DFT results

compound; symmetry; system; functional; remark; result
monoclinic Li2In2Se3Te; C2; -; DFT-PBEsol; -; "direction-averaged hole mass m_h (harmonic mean) 0.389 m_0; polycrystalline shear modulus in the Voigt-Reuss-Hill approximation 12.65 GPa; Hill Young's modulus E_H 33.43 GPa; Poisson's ratio (Hill) 0.321; speed of sound (longitudinal, polycrystalline) 3.224 km s⁻¹"
rhombohedral Na2CaPbBr6; R3; -; TASK; doubtful; direction-averaged hole mass m_h (harmonic mean) 5.493 m_0
orthorhombic Mg3Hf2TiIr3Al3; Imm2; -; DFT-r2SCAN; doubtful; direction-averaged hole mass m_h (harmonic mean) 0.681 m_0
AgCuCdSnS4; I-4; -; r2SCAN+rVV10; -; direction-averaged hole mass m_h (harmonic mean) 0.243 m_0
rhombohedral LiCdSeCl; R3m; -; DFT-r2SCAN; doubtful; direction-averaged hole mass m_h (harmonic mean) 0.393 m_0
Al3AsSb2; Imm2; -; LAK; -; direction-averaged hole mass m_h (harmonic mean) 0.238 m_0
CaBi2S4; R-3m; -; PBEsol+D3; -; direction-averaged hole mass m_h (harmonic mean) 0.262 m_0
tetragonal Rb2MgI4; I4/mmm; -; TASK; -; direction-averaged hole mass m_h (harmonic mean) 1.730 m_0
monoclinic AuPbCl3; Pm; -; DFT-PBEsol; doubtful; direction-averaged hole mass m_h (harmonic mean) 2.749 m_0
tetragonal RbNaZn2P2; P4mm; -; optB88-vdW; -; direction-averaged hole mass m_h (harmonic mean) 0.494 m_0
orthorhombic BaCdF4; Cmcm; -; DFT (LDA); doubtful; direction-averaged hole mass m_h (harmonic mean) 2.277 m_0
monoclinic HgPb2I4; C2/m; -; vdW-DF3-opt2; -; direction-averaged hole mass m_h (harmonic mean) 0.653 m_0
KRhO2; Fd-3m; -; DFT-r2SCAN; doubtful; direction-averaged hole mass m_h (harmonic mean) 5.394 m_0
orthorhombic BiNbO4; Pbcn; -; DFT-r2SCAN; -; direction-averaged hole mass m_h (harmonic mean) 1.026 m_0
monoclinic Cs2KRbAg2P2; Pm; -; DFT-r2SCAN; -; "direction-averaged hole mass m_h (harmonic mean) 1.922 m_0; maximum zone-centre vibrational frequency of the computational cell 286.1 cm⁻¹"
tetragonal NaBaAs; P4/nmm; -; vdW-DF3-opt2; -; direction-averaged hole mass m_h (harmonic mean) 0.308 m_0
Ga4AlPAs4; R3m; -; DFT (LDA); -; direction-averaged hole mass m_h (harmonic mean) 0.105 m_0
hexagonal KAgTe; P-6m2; -; DFT-r2SCAN; -; direction-averaged hole mass m_h (harmonic mean) 0.254 m_0
rhombohedral Pb2SnBr6; R-3m; -; rSCAN; -; direction-averaged hole mass m_h (harmonic mean) 2.175 m_0
rhombohedral K2LuTlI6; R3; -; DFT-r2SCAN; -; direction-averaged hole mass m_h (harmonic mean) 1.377 m_0
tetragonal Sr3Ga2O6; I4/mmm; -; DFT-r2SCAN; -; direction-averaged hole mass m_h (harmonic mean) 1.126 m_0
CuAu-ordered Ga0.5Al0.5N; -; at a pressure of 12 GPa; DFT (LDA); -; direction-averaged hole mass m_h (harmonic mean) 0.575 m_0
BaSrI2Cl2; R3m; -; HSE12; -; "direction-averaged hole mass m_h (harmonic mean) 1.073 m_0; maximum zone-centre vibrational frequency of the computational cell 149.5 cm⁻¹"
tetragonal MgIn2ZrN4; I-42m; -; DFT-r2SCAN; -; direction-averaged hole mass m_h (harmonic mean) 1.962 m_0